DFT results

r²SCAN predicts that orthorhombic As4Mn5 in Cmc2_1 has a G of 36 GPa and a Young's modulus of elasticity of 92 GPa.
r²SCAN+rVV10 gives tetragonal Br2ORb4 in I4/mmm a G of 7 GPa and a Young's modulus of elasticity of 19 GPa.
r²SCAN gives cubic CdCo3N in Pm-3m a G of 96 GPa and a Young's modulus of elasticity of 249 GPa.
r²SCAN gives rhombohedral Mg3TlY4 in R-3m a G of 30 GPa and a Young's modulus of elasticity of 74 GPa.